First-principles data

Within HISS, Si_2O≡Si dangling bond near the interface in Si(001)/SiO2/ZrO2 (depth 0.6 Å in the Si, upper (001) face against SiO2, interface 1) (remark: one site in one model; the same calculation in HSE06 failed its lab check) is found to have an effective correlation energy U (charge 0) of 1.18 eV.

N on O's site in amorphous In-Zn oxide (In:Zn = 5:1) (at an O site originally bonded to In at 2.08 Å, In at 2.13 Å, In at 2.17 Å, In at 2.27 Å) was studied in HSE06 hybrid DFT (remark: a learned potential made the glass; not checked against measurements, and a related check on crystals missed; a single hole may be bound too weakly; one site in one model), where its effective correlation energy U equals -0.38 eV.

Within r2SCAN meta-GGA, a near-interface O vacancy in Al2O3/4H-SiC(0001) (amorphous Al2O3 on 4H-SiC(0001) (Si face), interface no. 1, 4.8 Å from the interface into the Al2O3, site with 4 Al nearest neighbours) (remark: one site in one model; a lower structure may be missing; the same calculation in HSE06 missed its lab check) is found to have an effective correlation energy U (charge +1) of -0.21 eV.

a Ga vacancy near the interface of Al2O3 on GaN(0001) (6.1 Å into the GaN from interface 1, the Ga face, (0001), of GaN against Al2O3, at a site bonded to 4 N) was studied in HISS (remark: one site in one model; a broken-symmetry spin state; the same calculation in HSE06 missed its lab check), where its effective correlation energy U (charge 0) equals 0.49 eV.

Within DD-PBE0, a-InGaZnO (In:Ga:Zn = 2:2:1) with one O atom replaced by N (at an O site with original bond lengths of 1.83 and 1.99 Å (Ga–O) and 2.14 Å (In–O)) (remark: a learned potential made the glass; not checked against measurements, and a related check on crystals missed; a single hole may be bound too weakly; one site in one model) is found to have an effective correlation energy U of 0.78 eV.

Within HSE06 hybrid DFT, O_i in a-In-Ga-Zn-O (In:Ga:Zn = 1:3:6) (peroxo species when q = 0, r(O–Zn) = 1.96, 1.98 Å and, for the partner atom, r(O′–Zn) = 2.01, 2.07 Å) (remark: a learned potential made the glass; not checked against measurements, and a related check on crystals missed; a single hole may be bound too weakly; one site in one model; includes a lasting rearrangement of the glass) is found to have an effective correlation energy U of -0.60 eV.

Within HSE06 hybrid DFT, O interstitial in amorphous In-Zn-O (In:Zn = 2:1) (at a site where it rests at charge 0 as a peroxide ion, with O bonded to In at 2.26 Å, In at 2.31 Å, In at 2.34 Å, and O bonded to In at 2.22 Å, In at 2.33 Å, Zn at 2.47 Å) (remark: a learned potential made the glass; not checked against measurements, and a related check on crystals missed; a single hole may be bound too weakly; one site in one model) is found to have an effective correlation energy U of -0.82 eV.

a-InGaZnO (In:Ga:Zn = 1:2:1) with one O atom replaced by N (oxygen site, original nearest neighbors: Ga 1.84 Å, Zn 1.92 Å, In 2.10 Å) was studied in HISS (remark: a learned potential made the glass; not checked against measurements, and a related check on crystals missed; a single hole may be bound too weakly; one site in one model; includes a lasting rearrangement of the glass), where its effective correlation energy U equals 1.36 eV.

interstitial O2 in low-density a-InGaZnO4 (4.75 g/cm³) (site bordering a void, geometry at charge 0: spin-triplet O2, both O atoms without metal bonds) was studied in r2SCAN meta-GGA (remark: a learned potential made the glass; not checked against measurements, and a related check on crystals missed; one site in one model; in a larger cell the conduction band may take its electrons), where its effective correlation energy U equals 0.33 eV.

Within HSE06 hybrid DFT, a Si dangling bond (backed by three O) near the interface of SiO2 on Si(110) (4.3 Å into the amorphous SiO2 from interface 2) (remark: one site in one model; this method missed its lab check) is found to have an effective correlation energy U (charge 0) of 1.16 eV.

Within TASK, an O vacancy near the interface of amorphous SiO2 on amorphous InGaZnO4 (2.2 Å into the amorphous InGaZnO4 from interface 1, at a site bonded to 1 Ga + 1 In + 1 Zn) (remark: one site in one model; a lower structure may be missing; the same calculation in HSE06 missed its lab check) is found to have an effective correlation energy U (charge +1) of -1.13 eV.

(O2)_i in amorphous In–Ga–Zn–O (In:Ga:Zn = 2:3:1) (site bordering a void, geometry at charge 0: spin-triplet O2, both O atoms without metal bonds) was studied in DD-PBE0 (remark: a learned potential made the glass; not checked against measurements, and a related check on crystals missed; one site in one model), where its effective correlation energy U equals -0.92 eV.

an O vacancy near the interface of amorphous ZrO2 on amorphous Al2O3 (4.1 Å into the amorphous ZrO2 from interface 2, at a site bonded to 3 Zr) was studied in r2SCAN meta-GGA (remark: one site in one model; not converged with the cell's size; a lower structure may be missing; the same calculation in HSE06 missed its lab check), where its effective correlation energy U (charge +1) equals 0.05 eV.

a peroxide O-O dimer (self-trapped holes, defect charge +2) in amorphous In-Zn-O (1:3 In:Zn) (on atoms within a few Å of an O site at the top of the valence band, originally bonded to Zn at 1.98 Å, Zn at 1.98 Å, In at 2.07 Å, Zn at 2.14 Å) was studied in r2SCAN meta-GGA (remark: a learned potential made the glass; not checked against measurements, and a related check on crystals missed; a single hole may be bound too weakly; one site in one model; the holes would rather be in the valence band), where its effective correlation energy U equals -0.01 eV.

Within r2SCAN meta-GGA, O_i in a-In-Ga-Zn-O (In:Ga:Zn = 5:1:3) (at a site where it rests at charge 0 as a peroxide ion, with O bonded to In at 2.17 Å, In at 2.21 Å, and O bonded to Zn at 2.00 Å, Zn at 2.07 Å, Zn at 2.19 Å) (remark: a learned potential made the glass; not checked against measurements, and a related check on crystals missed; a single hole may be bound too weakly; one site in one model) is found to have an effective correlation energy U of 0.19 eV.

As-on-In defect near the interface of Al2O3 on an In-terminated InAs(001) substrate (6.8 Å into the InAs from interface 1, the upper cation-terminated (001) face of InAs against Al2O3, at a site bonded to 4 As) was studied in HISS (remark: one site in one model; the same calculation in HSE06 missed its lab check), where its effective correlation energy U (charge +1) equals 0.14 eV.

an N vacancy near the interface of Si3N4 on the polar faces of Al0.25Ga0.75N (Si3N4/Al0.25Ga0.75N interface #2 (N-polar, (000-1)), 4.0 Å on the amorphous Si3N4 side, bonded to 3 Si) was studied in HISS (remark: one site in one model; the same calculation in HSE06 missed its lab check), where its effective correlation energy U (charge +1) equals 2.35 eV.

a-InGaZnO (In:Ga:Zn = 3:1:1) with one O atom replaced by N (oxygen site, original nearest neighbors: Zn 2.07 Å, In 2.12 Å, In 2.16 Å, In 2.22 Å) was studied in r2SCAN meta-GGA (remark: a learned potential made the glass; not checked against measurements, and a related check on crystals missed; a single hole may be bound too weakly; one site in one model), where its effective correlation energy U equals -0.25 eV.

Within r2SCAN meta-GGA, V_Si near the 4H-SiC/SiO2 interface, SiO2 on both polar faces (5.8 Å into 4H-SiC from interface 1 (Si face, (0001), 4H-SiC/SiO2), site bonded to 4 C) (remark: one site in one model; the same calculation in HSE06 missed its lab check) is found to have an effective correlation energy U (charge -2) of 0.50 eV and an effective correlation energy U (charge -3) of 0.70 eV.

N on O's site in amorphous Ga2O3 (at an O site originally bonded to Ga at 1.82 Å, Ga at 1.84 Å, Ga at 1.89 Å) was studied in r2SCAN meta-GGA (remark: a learned potential made the glass; not checked against measurements, and a related check on crystals missed; a single hole may be bound too weakly; one site in one model), where its effective correlation energy U equals -0.24 eV.

Within r2SCAN meta-GGA, N on O's site in amorphous In-Ga-Zn oxide (In:Ga:Zn = 2:1:1) (at an O site originally bonded to Ga at 1.83 Å, Ga at 1.84 Å, Zn at 2.03 Å) (remark: a learned potential made the glass; not checked against measurements, and a related check on crystals missed; a single hole may be bound too weakly; one site in one model) is found to have an effective correlation energy U of 0.12 eV.

interstitial O near the interface of amorphous Al2O3 on amorphous InGa3Zn2O8 (1.2 Å into the amorphous Al2O3 from interface 2, bonded to 1 Ga + 1 O + 1 Zn at charge +2, bonded to 2 Al + 1 Zn at charge -2) was studied in HSE06 hybrid DFT (remark: one site in one model; includes a wider rearrangement of the stack; not converged with the cell's size; this method missed its lab check), where its effective correlation energy U (charge -1) equals -0.74 eV.

an O-O dimer formed by self-trapped holes (peroxide, defect charge +2) in an amorphous oxide with cation ratio In:Ga:Zn = 3:1:2 (residing within a few Å of an O atom with states at the top of the valence band, original first shell: 1 Zn at 1.96 Å, 2 In at 2.05 and 2.07 Å) was studied in r2SCAN meta-GGA (remark: a learned potential made the glass; not checked against measurements, and a related check on crystals missed; a single hole may be bound too weakly; one site in one model; the holes would rather be in the valence band), where its effective correlation energy U equals -0.09 eV.

V_O near the Al2O3/Al0.25Ga0.75N(0001) interface (depth 0.8 Å in the amorphous Al2O3 from interface 1 (Ga-polar (0001) Al0.25Ga0.75N/a-Al2O3), site with 2 Al and 1 Ga neighbours) was studied in HSE06 hybrid DFT (remark: one site in one model; a nearby site is lower; a lower state of another sort isn't counted; a lower structure may be missing; this method missed its lab check), where its effective correlation energy U (charge +1) equals -0.10 eV.

(O2)_i in a-InZnO (In:Zn = 1:2) (at a site beside a void where it rests at charge 0 as a triplet O2 molecule, with O bonded to Zn at 2.17 Å, Zn at 2.43 Å, and O bonded to no metal) was studied in DD-PBE0 (remark: a learned potential made the glass; not checked against measurements, and a related check on crystals missed; one site in one model), where its effective correlation energy U equals 0.89 eV.

Within HISS, a-In2O3 with interstitial O (site optimized at q = 0 to a peroxide unit, with In neighbors 2.17, 2.46 and 2.46 Å from one O and 2.12 and 2.22 Å from the other) (remark: a learned potential made the glass; not checked against measurements, and a related check on crystals missed; a single hole may be bound too weakly; one site in one model; includes a lasting rearrangement of the glass) is found to have an effective correlation energy U of -1.12 eV.

a-InGaZnO (In:Ga:Zn = 1:1:2) with one O atom replaced by N (O site, d(O–Zn) = 1.96, 1.97, 2.12 Å and d(O–In) = 2.17 Å in the defect-free cell) was studied in HSE06 (relaxed in HSE06) (remark: a learned potential made the glass; not checked against measurements, and a related check on crystals missed; one site in one model), where its effective correlation energy U equals 0.89 eV.

Within HISS, (O2)_i in a-GaZnO (Ga:Zn = 1:1) (site bordering a void, geometry at charge 0: spin-triplet O2, both O atoms without metal bonds) (remark: a learned potential made the glass; not checked against measurements, and a related check on crystals missed; one site in one model; includes a lasting rearrangement of the glass) is found to have an effective correlation energy U of -0.90 eV.

V_O near the a-HfO2/1L-WS2 interface (distance to interface 1 = 6.1 Å, in a-HfO2, Hf coordination number 3) was studied in r2SCAN+rVV10 (remark: one site in one model; includes a wider rearrangement of the stack; not converged with the cell's size; a lower structure may be missing; the same calculation in HSE06 missed its lab check), where its effective correlation energy U (charge +1) equals 0.11 eV.

Within TASK, interstitially incorporated H close to where the HfO2/SiO2 stack meets a strained Si0.5Ge0.5(001) layer pseudomorphic to Si (0.3 Å into the Si0.5Ge0.5 from interface 1, the upper (001) face of Si0.5Ge0.5 against SiO2, bonded to 1 Ge + 1 Si at charge +1, bonded to 1 Si at charge -1) (remark: one site in one model; a lower state of another sort isn't counted; the same calculation in HSE06 missed its lab check) is found to have an effective correlation energy U (charge 0) of 0.16 eV.

Within TASK, an O vacancy near the interface of orthorhombic Hf0.5Zr0.5O2(100) on amorphous SiO2 (5.9 Å into the orthorhombic Hf0.5Zr0.5O2 from interface 1, at a site bonded to 1 Hf + 2 Zr) (remark: one site in one model; the same calculation in HSE06 missed its lab check) is found to have an effective correlation energy U (charge +1) of 0.52 eV, an effective correlation energy U (charge 0) of 0.93 eV and an effective correlation energy U (charge -1) of 0.04 eV.

Within r2SCAN meta-GGA, a-InGaZnO (In:Ga:Zn = 4:1:1) with one O atom replaced by N (at an O site with original In–O bond lengths of 2.08, 2.12 and 2.13 Å) (remark: a learned potential made the glass; not checked against measurements, and a related check on crystals missed; a single hole may be bound too weakly; one site in one model; in a larger cell the conduction band may take its electrons) is found to have an effective correlation energy U of 1.11 eV.